P adatom on the mixed Ni/Si-terminated NiSi(111) surface, axes b < a < c, 1.3 P atoms/nm², most stable site | RPBE on rescaled rev-vdW-DF2 geometries (remark: the same calculation in rev-vdW-DF2 missed its lab check on pure metals) | adsorption energy (P taken from gaseous PH3 minus 3/2 H2, negative if exothermic) -0.90 eV
AlAs(110) surface without adsorbates, reaction GaCH3(g) → GaCH3* (adsorption of a growth species), 1.36 nm² cell | RPBE//r2SCAN+rVV10 (remark: not checked against measurements) | adsorption energy (negative if bound) -1.22 eV
AlMe3 adsorbed on fluorinated wurtzite ZnO(10-10), with 11.9 F per nm², coverage 0.75 per nm², intact | HSE06-D3//r2SCAN+rVV10 (remark: not checked against measurements; the surface is metastable, as it has a lower form; a bond of the surface opens) | adsorption energy (against half a free Al2Me6 molecule) -1.08 eV
AlMe2Cl adsorbed on bare β-Ga2O3(010), coverage 0.73 per nm², intact | r2SCAN+rVV10 (remark: not checked against measurements; the surface is metastable, as it has a lower form; at best metastable, as a reacted form is lower in r2SCAN+rVV10) | adsorption energy (against half a free [AlMe2Cl]2 molecule) -2.43 eV
AlMe3 adsorbed on bare α-Al2O3(1-102), coverage 0.82 per nm², intact | HSE06-D3//r2SCAN+rVV10 (remark: not checked against measurements) | adsorption energy (against half a free Al2Me6 molecule) -2.26 eV
AlMe3 adsorbed on β-Si3N4(0001) with 6.0 NH2 and 6.0 NH per nm², coverage 0.67 per nm², intact | r2SCAN+rVV10 (remark: not checked against measurements) | adsorption energy (against half a free Al2Me6 molecule) -0.92 eV
AlMe2Cl adsorbed on bare rutile TiO2(110), coverage 0.87 per nm², intact | r2SCAN+rVV10 (remark: not checked against measurements; depends on the slab's thickness) | adsorption energy (against half a free [AlMe2Cl]2 molecule) -1.38 eV
clean Si(001)-(2×1) with its surface layer replaced by As, reaction InCH3(g) → InCH3* (adsorption of a growth species), 2.36 nm² cell | RPBE//r2SCAN+rVV10 (remark: not checked against measurements) | adsorption energy (negative if bound) -0.37 eV
trimethylaluminum (TMA) adsorbed on clean Pt(111), coverage 0.94 per nm², intact | vdW-DF2 (remark: the same calculation in r2SCAN+rVV10 missed its lab check; at best metastable, as a reacted form is lower in r2SCAN+rVV10) | adsorption energy (against half a free Al2Me6 molecule) -0.38 eV
one H2O molecule on free-standing monolayer h-BN with a ten-atom hole (two fused rings) whose 8 rim atoms each carry one H, the relaxed defect's two sides differ, and one is called the upper | HSE06-D3(BJ) on r2SCAN+rVV10 geometries (remark: r2SCAN+rVV10 missed its lab check on the few such cases measured; the molecule can also react with the sheet) | adsorption energy (in its physisorption well on the upper side, negative if bound) -0.300 eV
single Cl2 molecule on pristine free-standing 2D SiO2 (hexagonal bilayer) | rev-vdW-DF2 on r2SCAN+rVV10 geometries (remark: r2SCAN+rVV10 missed its lab check on the few such cases measured) | adsorption energy (in its physisorption well, negative if bound) -0.222 eV | energy relative to the free gas (in its well within the opening) 0.96 eV
TMA adsorbed on Si(100)-(2×1) with one Br on each dimer atom, coverage 0.85 per nm², intact | ωB97M-V//r2SCAN+rVV10 (remark: not checked against measurements; at best metastable, as a reacted form is lower in r2SCAN+rVV10) | adsorption energy (against half a free Al2Me6 molecule) 0.01 eV
clean GaN(000-1) 2x2, Ga adatom model, reaction GaH(g) → GaH* (adsorption of a growth species), 1.05 nm² cell | rev-vdW-DF2//r2SCAN+rVV10 (remark: not checked against measurements; a bond of the slab itself opens; includes a rearrangement of the surface) | adsorption energy (negative if bound) -3.12 eV
clean InP(001)-(2×4) in the mixed-dimer model, reaction GaCl(g) → GaCl* (adsorption of a growth species), 2.77 nm² cell | r2SCAN+rVV10 (remark: not checked against measurements; a bond of the slab itself opens) | adsorption energy (negative if bound) -1.30 eV
clean GaAs(001) with the β2(2×4) reconstruction, reaction P2(g) → P2* (adsorption of a growth species), 2.55 nm² cell | r2SCAN+rVV10 (remark: not checked against measurements) | adsorption energy (negative if bound) -1.23 eV
single Ar atom on freestanding graphene with a pore formed by removing one C₆ ring and replacing the 6 edge atoms with N | RPBE-D3(0) on r2SCAN+rVV10 geometries (remark: r2SCAN+rVV10 missed its lab check on the few such cases measured) | adsorption energy (in its physisorption well, negative if bound) -0.115 eV